Relaxed structures from a DFT study of Ti(NMe2)4 adsorbed on Ge(100)-(2×1), with one OH and one H on each dimer, and every OH on the same side of the row

They can include metastable forms and reference structures, such as a clean host or a free molecule. Learned potentials proposed many of the starting structures, and made any amorphous part.

A slab (C8Ge56H48N4O4Ti), relaxed in r2SCAN+rVV10 with the first 32 atoms held:
121
Lattice="11.3135 0 0 0 11.3135 0 0 0 35" pbc="T T F"
H 3.679 0.85 5.012
H 9.329 0.845 5
H 4.81 1.982 5.005
H 10.466 1.981 5.005
H 0.845 3.673 5
H 6.507 3.678 5.011
H 1.98 4.81 5.005
H 7.639 4.811 5.005
H 3.673 6.502 5
H 9.335 6.507 5.012
H 4.809 7.638 5.005
H 10.467 7.639 5.005
H 0.85 9.335 5.012
H 6.502 9.33 5
H 1.982 10.467 5.005
H 7.637 10.466 5.005
Ge 2.828 0 5.94
Ge 8.485 0 5.94
Ge 0 2.828 5.94
Ge 5.657 2.828 5.94
Ge 2.828 5.657 5.94
Ge 8.485 5.657 5.94
Ge 0 8.485 5.94
Ge 5.657 8.485 5.94
Ge 1.414 1.414 7.354
Ge 7.071 1.414 7.354
Ge 4.243 4.243 7.354
Ge 9.899 4.243 7.354
Ge 1.414 7.071 7.354
Ge 7.071 7.071 7.354
Ge 4.243 9.899 7.354
Ge 9.899 9.899 7.354
Ge 2.865 8.444 8.749
Ge 11.289 0.022 8.751
Ge 8.49 2.82 8.755
Ge 2.808 2.85 8.764
Ge 0.011 5.647 8.771
Ge 5.639 5.679 8.76
Ge 8.463 8.503 8.769
Ge 5.681 11.296 8.764
Ge 1.425 9.885 10.045
Ge 4.271 1.439 10.097
Ge 7.059 4.247 10.106
Ge 9.877 7.068 10.128
Ge 9.876 1.416 10.222
Ge 1.422 4.261 10.248
Ge 4.248 7.056 10.259
Ge 7.064 9.888 10.262
Ge 0.024 8.497 11.444
Ge 2.869 11.272 11.39
Ge 5.647 2.871 11.509
Ge 8.45 5.645 11.514
Ge 8.463 0.022 11.696
Ge 11.285 2.837 11.651
Ge 2.882 5.618 11.73
Ge 5.661 8.461 11.735
Ge 1.497 1.336 12.836
Ge 6.988 1.502 13.022
Ge 9.811 4.277 13.025
Ge 1.385 7.142 12.967
Ge 9.998 9.886 12.975
Ge 4.178 9.973 13.012
Ge 4.418 4.251 13.137
Ge 7.117 6.984 13.112
Ge 3.288 2.298 14.149
Ge 9.133 7.945 14.145
Ge 5.096 0.557 14.246
Ge 10.857 6.143 14.201
Ge 2.296 9.016 14.248
Ge 0.589 10.847 14.17
Ge 7.991 3.296 14.35
Ge 6.348 5.183 14.693
H 3.259 4.875 15.382
H 5.436 0.25 15.714
H 8.479 2.814 15.73
H 11.17 5.873 15.689
H 5.391 7.872 15.667
H 2.597 8.681 15.722
O 0.343 0.301 15.799
O 2.615 2.55 15.811
H 6.503 9.243 15.774
H 3.691 6.513 15.909
O 8.843 8.285 15.932
H 1.887 1.926 15.955
H 5.082 2.939 16.122
H 8.037 6.709 16.078
C 3.764 5.453 16.161
O 7.463 5.922 16.188
N 5.169 5.075 16.334
C 5.723 8.689 16.319
H 9.66 8.14 16.422
H 11.169 11.057 16.413
H 4.864 9.363 16.455
C 5.302 3.707 16.871
H 3.225 5.275 17.093
H 6.325 3.547 17.226
N 6.213 8.19 17.577
H 4.601 3.559 17.693
H 8.699 4.583 17.695
Ti 6.222 6.318 17.795
H 7.502 9.797 17.978
C 6.684 9.233 18.45
H 3.83 8.033 18.543
C 8.676 4.852 18.75
H 5.882 9.948 18.688
H 2.677 6.717 18.843
H 9.639 5.324 19.001
N 7.569 5.74 19.036
N 4.728 6.209 19.053
C 3.64 7.154 19.159
H 8.611 3.929 19.348
H 7.052 8.81 19.385
H 3.561 4.517 19.597
H 5.312 4.361 19.859
C 4.475 5.06 19.893
H 3.502 7.484 20.201
C 7.567 6.123 20.432
H 6.701 6.744 20.661
H 8.477 6.685 20.689
H 4.33 5.361 20.943
H 7.54 5.24 21.09

A slab (C8Ge56H48N4O4Ti), relaxed in r2SCAN+rVV10 with the first 32 atoms held:
121
Lattice="11.3135 0 0 0 11.3135 0 0 0 35" pbc="T T F"
H 3.679 0.85 5.012
H 9.329 0.845 5
H 4.81 1.982 5.005
H 10.466 1.981 5.005
H 0.845 3.673 5
H 6.507 3.678 5.011
H 1.98 4.81 5.005
H 7.639 4.811 5.005
H 3.673 6.502 5
H 9.335 6.507 5.012
H 4.809 7.638 5.005
H 10.467 7.639 5.005
H 0.85 9.335 5.012
H 6.502 9.33 5
H 1.982 10.467 5.005
H 7.637 10.466 5.005
Ge 2.828 0 5.94
Ge 8.485 0 5.94
Ge 0 2.828 5.94
Ge 5.657 2.828 5.94
Ge 2.828 5.657 5.94
Ge 8.485 5.657 5.94
Ge 0 8.485 5.94
Ge 5.657 8.485 5.94
Ge 1.414 1.414 7.354
Ge 7.071 1.414 7.354
Ge 4.243 4.243 7.354
Ge 9.899 4.243 7.354
Ge 1.414 7.071 7.354
Ge 7.071 7.071 7.354
Ge 4.243 9.899 7.354
Ge 9.899 9.899 7.354
Ge 11.295 0.021 8.761
Ge 2.804 2.849 8.759
Ge 8.512 2.81 8.758
Ge 0.013 5.636 8.759
Ge 5.639 5.682 8.76
Ge 2.851 8.474 8.762
Ge 8.461 8.504 8.762
Ge 5.673 11.286 8.759
Ge 4.232 1.403 10.086
Ge 7.088 4.255 10.086
Ge 9.891 7.067 10.096
Ge 1.421 9.912 10.101
Ge 9.9 1.412 10.249
Ge 1.406 4.24 10.246
Ge 4.253 7.084 10.248
Ge 7.061 9.89 10.254
Ge 5.682 2.807 11.411
Ge 0.013 8.473 11.441
Ge 2.826 0.011 11.495
Ge 8.483 5.663 11.491
Ge 11.308 2.828 11.713
Ge 2.827 5.67 11.674
Ge 5.655 8.487 11.74
Ge 8.482 11.303 11.692
Ge 4.332 4.169 12.91
Ge 7.001 1.482 12.988
Ge 9.832 4.312 13.025
Ge 1.351 7.14 12.996
Ge 9.963 9.803 12.971
Ge 4.163 9.978 13.048
Ge 1.47 1.362 13.053
Ge 7.152 7.01 13.069
Ge 3.405 2.342 14.215
Ge 6.185 5.073 14.216
Ge 0.496 10.771 14.244
Ge 5.144 0.543 14.271
Ge 7.976 3.316 14.271
Ge 10.836 6.156 14.273
Ge 9.074 7.943 14.295
Ge 2.279 9.008 14.272
H 5.246 7.719 15.514
H 6.227 9.198 15.487
H 5.508 0.26 15.737
H 8.315 2.908 15.71
H 11.257 5.801 15.706
H 2.578 8.647 15.733
O 3.187 3.079 15.854
O 5.54 5.476 15.874
O 0.025 11.242 15.913
O 8.834 8.508 15.961
C 5.638 8.526 16.133
H 4.872 4.829 16.157
H 10.686 10.622 16.262
H 8.006 8.143 16.395
H 2.784 2.473 16.486
H 4.785 9.118 16.501
H 3.502 6.782 16.718
H 9.345 4.614 16.936
H 2.531 5.345 17.05
N 6.45 8.015 17.226
H 9.016 6.323 17.291
C 3.155 6.124 17.517
H 7.293 9.935 17.506
C 8.936 5.308 17.688
H 7.823 2.89 17.918
N 7.57 4.984 18.017
Ti 6.098 6.206 18.028
C 6.809 9.141 18.091
N 4.271 5.559 18.248
H 2.5 6.716 18.176
C 7.44 3.668 18.595
H 9.597 5.239 18.567
H 5.923 9.582 18.569
H 6.392 3.436 18.802
H 7.499 8.823 18.87
H 3.272 3.86 19.004
C 3.815 4.752 19.353
H 8.001 3.579 19.539
N 6.312 6.702 19.879
H 4.43 7.64 19.889
H 4.655 4.421 19.965
H 3.125 5.31 20.006
H 8.212 5.912 20.265
C 5.289 7.479 20.546
C 7.449 6.519 20.747
H 5.668 8.464 20.855
H 7.905 7.484 21.027
H 4.932 6.974 21.456
H 7.159 6.028 21.69

A slab (C8Ge56H48N4O4Ti), relaxed in r2SCAN+rVV10 with the first 32 atoms held:
121
Lattice="11.3135 0 0 0 11.3135 0 0 0 35" pbc="T T F"
H 3.679 0.85 5.012
H 9.329 0.845 5
H 4.81 1.982 5.005
H 10.466 1.981 5.005
H 0.845 3.673 5
H 6.507 3.678 5.011
H 1.98 4.81 5.005
H 7.639 4.811 5.005
H 3.673 6.502 5
H 9.335 6.507 5.012
H 4.809 7.638 5.005
H 10.467 7.639 5.005
H 0.85 9.335 5.012
H 6.502 9.33 5
H 1.982 10.467 5.005
H 7.637 10.466 5.005
Ge 2.828 0 5.94
Ge 8.485 0 5.94
Ge 0 2.828 5.94
Ge 5.657 2.828 5.94
Ge 2.828 5.657 5.94
Ge 8.485 5.657 5.94
Ge 0 8.485 5.94
Ge 5.657 8.485 5.94
Ge 1.414 1.414 7.354
Ge 7.071 1.414 7.354
Ge 4.243 4.243 7.354
Ge 9.899 4.243 7.354
Ge 1.414 7.071 7.354
Ge 7.071 7.071 7.354
Ge 4.243 9.899 7.354
Ge 9.899 9.899 7.354
Ge 11.29 0.017 8.762
Ge 8.493 2.8 8.761
Ge 2.812 2.853 8.759
Ge 0.034 5.644 8.757
Ge 5.633 5.675 8.763
Ge 2.84 8.454 8.762
Ge 8.466 8.509 8.758
Ge 5.683 11.306 8.76
Ge 4.262 1.44 10.096
Ge 7.051 4.225 10.098
Ge 9.92 7.088 10.082
Ge 1.399 9.881 10.096
Ge 9.886 1.403 10.247
Ge 1.433 4.256 10.249
Ge 7.073 9.906 10.244
Ge 4.228 7.057 10.255
Ge 8.527 5.625 11.395
Ge 2.871 11.279 11.404
Ge 5.627 2.861 11.532
Ge 11.292 8.499 11.512
Ge 0.002 2.833 11.658
Ge 5.654 8.482 11.673
Ge 8.474 11.31 11.729
Ge 2.836 5.65 11.758
Ge 1.512 1.333 12.876
Ge 7.169 6.973 12.877
Ge 6.986 1.486 13.03
Ge 9.85 4.309 12.979
Ge 1.33 7.143 13.042
Ge 4.189 9.967 13
Ge 9.931 9.835 13.1
Ge 4.306 4.198 13.165
Ge 0.582 10.835 14.198
Ge 5.134 0.503 14.293
Ge 3.303 2.228 14.269
Ge 8.013 3.332 14.252
Ge 6.309 5.178 14.275
Ge 10.779 6.159 14.281
Ge 8.956 7.891 14.261
Ge 2.314 9.025 14.252
H 5.484 0.107 15.737
H 8.437 2.966 15.684
H 11.114 5.755 15.726
H 2.661 8.745 15.721
O 0.408 0.296 15.834
O 2.618 2.485 15.916
O 6.264 5.987 15.867
O 8.323 8.181 15.915
H 1.893 1.852 16.051
H 2.676 4.932 16.082
H 7.622 7.519 16.066
H 3.887 6.213 16.326
H 2.162 6.576 16.518
H 0.037 11.014 16.493
H 6.09 2.809 16.703
H 6.119 5.372 16.672
C 2.934 5.812 16.689
H 5.559 8.738 17.032
H 4.438 3.213 17.222
H 3.893 8.332 17.489
C 5.476 3.158 17.55
H 7.98 3.98 17.702
C 4.881 8.57 17.882
H 1.525 3.979 18.033
N 5.944 4.447 18.036
N 3.017 5.461 18.095
H 5.548 2.375 18.322
H 4.804 9.516 18.436
C 7.322 4.357 18.497
H 0.952 5.595 18.484
C 1.788 4.888 18.592
H 7.418 7.976 18.602
N 5.353 7.505 18.738
H 7.7 5.337 18.79
Ti 4.697 5.729 18.914
H 7.423 3.676 19.355
C 6.628 7.817 19.351
H 1.884 4.638 19.649
H 6.948 7.01 20.018
H 6.558 8.73 19.959
H 4.148 3.308 20.13
N 4.567 5.271 20.754
C 4.308 3.878 21.05
H 5.144 3.411 21.591
H 3.407 3.76 21.67
H 4.961 7.108 21.668
C 4.774 6.068 21.938
H 5.627 5.704 22.531
H 3.891 6.043 22.593

A slab (C8Ge56H48N4O4Ti), relaxed in r2SCAN+rVV10 with the first 32 atoms held:
121
Lattice="11.3135 0 0 0 11.3135 0 0 0 35" pbc="T T F"
H 3.679 0.85 5.012
H 9.329 0.845 5
H 4.81 1.982 5.005
H 10.466 1.981 5.005
H 0.845 3.673 5
H 6.507 3.678 5.011
H 1.98 4.81 5.005
H 7.639 4.811 5.005
H 3.673 6.502 5
H 9.335 6.507 5.012
H 4.809 7.638 5.005
H 10.467 7.639 5.005
H 0.85 9.335 5.012
H 6.502 9.33 5
H 1.982 10.467 5.005
H 7.637 10.466 5.005
Ge 2.828 0 5.94
Ge 8.485 0 5.94
Ge 0 2.828 5.94
Ge 5.657 2.828 5.94
Ge 2.828 5.657 5.94
Ge 8.485 5.657 5.94
Ge 0 8.485 5.94
Ge 5.657 8.485 5.94
Ge 1.414 1.414 7.354
Ge 7.071 1.414 7.354
Ge 4.243 4.243 7.354
Ge 9.899 4.243 7.354
Ge 1.414 7.071 7.354
Ge 7.071 7.071 7.354
Ge 4.243 9.899 7.354
Ge 9.899 9.899 7.354
Ge 11.29 0.02 8.759
Ge 8.499 2.807 8.76
Ge 2.811 2.852 8.76
Ge 0.023 5.644 8.762
Ge 5.633 5.675 8.762
Ge 2.845 8.457 8.759
Ge 8.467 8.506 8.761
Ge 5.682 11.295 8.759
Ge 4.257 1.426 10.088
Ge 7.064 4.238 10.096
Ge 9.905 7.08 10.099
Ge 1.405 9.887 10.086
Ge 9.892 1.411 10.246
Ge 1.424 4.253 10.249
Ge 7.071 9.896 10.249
Ge 4.233 7.061 10.254
Ge 8.497 5.644 11.444
Ge 2.851 11.292 11.416
Ge 5.656 2.834 11.491
Ge 0 8.491 11.49
Ge -0.001 2.839 11.677
Ge 2.828 5.656 11.739
Ge 5.654 8.472 11.694
Ge 8.48 11.312 11.71
Ge 1.5 1.338 12.921
Ge 7.006 1.482 13.024
Ge 9.836 4.31 12.998
Ge 7.134 6.973 12.976
Ge 1.336 7.146 13.047
Ge 9.956 9.841 13.043
Ge 4.173 9.964 12.989
Ge 4.324 4.18 13.068
Ge 3.362 2.243 14.216
Ge 8.984 7.942 14.243
Ge 0.569 10.818 14.217
Ge 5.15 0.485 14.269
Ge 8.007 3.326 14.275
Ge 6.243 5.112 14.3
Ge 10.766 6.177 14.273
Ge 2.315 9.024 14.271
H 2.42 4.895 15.557
H 3.394 6.379 15.557
H 5.49 0.081 15.709
H 8.429 2.97 15.708
H 11.069 5.818 15.734
H 2.679 8.739 15.736
O 0.321 0.214 15.862
O 2.736 2.647 15.879
O 8.525 8.428 15.912
O 5.997 5.676 15.965
H 2.075 2 16.181
C 2.812 5.69 16.192
H 7.876 7.809 16.271
H 5.179 5.298 16.407
H 11.192 10.919 16.464
H 1.96 6.27 16.579
H 0.678 3.936 16.746
H 6.541 1.797 16.95
H 11.025 2.485 17.035
H 6.191 3.498 17.318
N 3.635 5.158 17.267
C 0.336 3.25 17.523
H 4.493 7.067 17.575
C 6.123 2.479 17.707
H 5.047 0.046 17.906
N 4.762 2.133 18.034
Ti 3.279 3.34 18.047
C 4.009 6.266 18.149
N 1.457 2.663 18.23
H 10.997 3.818 18.207
C 4.65 0.808 18.594
H 6.785 2.411 18.586
H 3.13 6.702 18.644
H 3.606 0.557 18.794
H 0.468 0.936 18.938
H 4.704 5.928 18.917
C 1.007 1.821 19.313
H 5.211 0.715 19.538
H 1.849 1.477 19.915
N 3.457 3.814 19.907
H 1.57 4.741 19.885
H 0.315 2.357 19.983
H 5.356 3.034 20.318
C 2.413 4.574 20.56
C 4.577 3.626 20.796
H 2.778 5.556 20.896
H 5.018 4.589 21.103
H 2.035 4.052 21.453
H 4.271 3.114 21.723

A slab (C8Ge56H48N4O4Ti), relaxed in r2SCAN+rVV10 with the first 32 atoms held:
121
Lattice="11.3135 0 0 0 11.3135 0 0 0 35" pbc="T T F"
H 3.679 0.85 5.012
H 9.329 0.845 5
H 4.81 1.982 5.005
H 10.466 1.981 5.005
H 0.845 3.673 5
H 6.507 3.678 5.011
H 1.98 4.81 5.005
H 7.639 4.811 5.005
H 3.673 6.502 5
H 9.335 6.507 5.012
H 4.809 7.638 5.005
H 10.467 7.639 5.005
H 0.85 9.335 5.012
H 6.502 9.33 5
H 1.982 10.467 5.005
H 7.637 10.466 5.005
Ge 2.828 0 5.94
Ge 8.485 0 5.94
Ge 0 2.828 5.94
Ge 5.657 2.828 5.94
Ge 2.828 5.657 5.94
Ge 8.485 5.657 5.94
Ge 0 8.485 5.94
Ge 5.657 8.485 5.94
Ge 1.414 1.414 7.354
Ge 7.071 1.414 7.354
Ge 4.243 4.243 7.354
Ge 9.899 4.243 7.354
Ge 1.414 7.071 7.354
Ge 7.071 7.071 7.354
Ge 4.243 9.899 7.354
Ge 9.899 9.899 7.354
Ge 11.292 0.022 8.754
Ge 8.491 2.817 8.76
Ge 2.808 2.855 8.754
Ge 0.023 5.644 8.771
Ge 5.631 5.678 8.762
Ge 2.855 8.451 8.758
Ge 8.466 8.501 8.755
Ge 5.684 11.292 8.767
Ge 4.254 1.437 10.083
Ge 7.058 4.251 10.105
Ge 9.889 7.076 10.103
Ge 1.413 9.887 10.068
Ge 9.894 1.421 10.23
Ge 1.443 4.259 10.256
Ge 4.239 7.056 10.268
Ge 7.07 9.871 10.252
Ge 2.855 11.292 11.4
Ge 5.635 2.857 11.494
Ge 8.466 5.665 11.472
Ge 0.004 8.494 11.46
Ge 0.004 2.847 11.662
Ge 5.66 8.449 11.728
Ge 8.487 11.306 11.672
Ge 2.847 5.655 11.773
Ge 1.504 1.34 12.893
Ge 6.995 1.463 12.956
Ge 9.847 4.328 12.976
Ge 1.326 7.161 13.03
Ge 9.976 9.856 13
Ge 4.17 9.963 12.977
Ge 4.341 4.18 13.148
Ge 7.136 6.975 13.078
Ge 5.148 0.502 14.231
Ge 3.327 2.224 14.246
Ge 8.043 3.258 14.202
Ge 0.573 10.83 14.198
Ge 10.759 6.198 14.28
Ge 9.008 8.002 14.255
Ge 2.316 9.031 14.262
Ge 6.294 5.078 14.413
H 2.113 6.242 15.527
H 8.517 2.749 15.574
H 3.716 5.524 15.635
H 5.447 8.717 15.636
H 5.517 0.143 15.677
H 11.088 5.797 15.727
H 2.742 8.711 15.704
O 0.312 0.251 15.834
O 2.733 2.491 15.928
O 5.889 7.895 15.878
O 8.527 8.544 15.887
H 7.552 8.374 15.96
H 1.993 1.891 16.103
C 2.846 5.82 16.227
N 6.161 5.23 16.366
H 11.119 10.989 16.418
H 6.275 3.086 16.469
H 7.922 6.417 16.526
H 4.641 3.764 16.638
H 8.23 4.669 16.576
H 2.409 4.907 16.655
C 5.692 3.923 16.875
C 7.534 5.46 16.874
H 6.42 9.882 17.098
N 3.213 6.787 17.233
H 1.32 7.705 17.306
Ti 5.067 7.073 17.478
H 5.805 3.914 17.959
H 7.504 5.467 17.965
C 2.073 7.26 17.975
C 5.893 9.985 18.043
H 5.183 10.823 17.959
N 5.223 8.76 18.425
H 1.578 6.436 18.511
H 2.37 8.016 18.701
H 6.635 10.276 18.803
H 3.576 4.871 19.004
N 5.305 6.055 19.135
C 4.38 5.101 19.702
H 7.074 7.062 19.653
C 4.663 8.936 19.753
H 3.917 9.744 19.756
H 4.875 4.152 19.971
C 6.414 6.278 20.033
H 4.182 8.024 20.101
H 7.017 5.367 20.187
H 5.44 9.22 20.479
H 3.93 5.486 20.632
H 6.065 6.591 21.029

A slab (C8Ge56H48N4O4Ti), relaxed in r2SCAN+rVV10 with the first 32 atoms held:
121
Lattice="11.3135 0 0 0 11.3135 0 0 0 35" pbc="T T F"
H 3.679 0.85 5.012
H 9.329 0.845 5
H 4.81 1.982 5.005
H 10.466 1.981 5.005
H 0.845 3.673 5
H 6.507 3.678 5.011
H 1.98 4.81 5.005
H 7.639 4.811 5.005
H 3.673 6.502 5
H 9.335 6.507 5.012
H 4.809 7.638 5.005
H 10.467 7.639 5.005
H 0.85 9.335 5.012
H 6.502 9.33 5
H 1.982 10.467 5.005
H 7.637 10.466 5.005
Ge 2.828 0 5.94
Ge 8.485 0 5.94
Ge 0 2.828 5.94
Ge 5.657 2.828 5.94
Ge 2.828 5.657 5.94
Ge 8.485 5.657 5.94
Ge 0 8.485 5.94
Ge 5.657 8.485 5.94
Ge 1.414 1.414 7.354
Ge 7.071 1.414 7.354
Ge 4.243 4.243 7.354
Ge 9.899 4.243 7.354
Ge 1.414 7.071 7.354
Ge 7.071 7.071 7.354
Ge 4.243 9.899 7.354
Ge 9.899 9.899 7.354
Ge 11.288 0.023 8.756
Ge 8.493 2.814 8.759
Ge 2.807 2.852 8.763
Ge 0.019 5.644 8.762
Ge 5.638 5.674 8.761
Ge 2.856 8.451 8.754
Ge 8.463 8.509 8.765
Ge 5.681 11.296 8.76
Ge 4.26 1.429 10.091
Ge 7.06 4.24 10.108
Ge 9.897 7.076 10.101
Ge 1.415 9.887 10.063
Ge 9.883 1.417 10.238
Ge 1.415 4.255 10.251
Ge 4.249 7.061 10.255
Ge 7.065 9.899 10.258
Ge 2.856 11.282 11.405
Ge 5.649 2.839 11.505
Ge 8.489 5.648 11.464
Ge 0.011 8.496 11.457
Ge 8.467 0.021 11.709
Ge 11.293 2.839 11.678
Ge 2.844 5.648 11.724
Ge 5.666 8.466 11.716
Ge 1.497 1.334 12.887
Ge 9.822 4.313 13.02
Ge 7.165 6.986 13.023
Ge 1.358 7.151 13.002
Ge 9.971 9.858 12.993
Ge 4.172 9.966 12.996
Ge 6.995 1.502 13.051
Ge 4.32 4.181 13.084
Ge 3.306 2.247 14.233
Ge 10.818 6.176 14.243
Ge 9.073 7.969 14.231
Ge 0.558 10.828 14.19
Ge 5.122 0.503 14.273
Ge 7.978 3.36 14.326
Ge 2.296 9.027 14.258
Ge 6.208 5.154 14.358
H 4.887 7.624 15.05
H 3.46 5.731 15.557
H 5.459 0.093 15.717
H 8.411 2.948 15.74
H 11.187 5.827 15.701
H 2.626 8.698 15.725
O 0.276 0.228 15.83
O 2.656 2.562 15.886
C 5.477 7.316 15.927
H 6.471 7.755 15.853
O 8.771 8.495 15.919
N 5.542 5.845 16.05
H 1.925 1.951 16.061
H 5.877 3.036 16.228
C 4.17 5.383 16.324
H 4.108 4.303 16.387
H 8.548 7.654 16.373
H 11.061 10.96 16.388
O 8.218 5.864 16.498
H 9.136 5.671 16.718
H 4.983 7.717 16.814
H 6.51 1.815 17.334
C 5.818 2.67 17.258
H 3.853 5.796 17.285
H 4.799 2.285 17.407
H 9.118 3.554 17.965
Ti 7.02 5.409 17.958
N 6.145 3.707 18.203
H 7.559 8.198 18.293
H 10.434 4.575 18.578
H 5.941 8.861 18.563
C 9.454 4.133 18.831
N 6.133 6.784 18.931
C 6.673 8.127 18.93
N 8.478 5.136 19.195
H 4.172 7.341 19.468
C 6.067 3.188 19.556
H 6.765 2.35 19.711
H 9.629 3.422 19.652
H 5.054 2.817 19.771
H 4.586 5.642 19.759
C 4.976 6.66 19.785
H 6.965 8.44 19.942
H 6.307 3.96 20.289
C 8.823 5.793 20.429
H 9.787 6.322 20.361
H 8.056 6.516 20.704
H 5.217 6.912 20.828
H 8.919 5.068 21.253
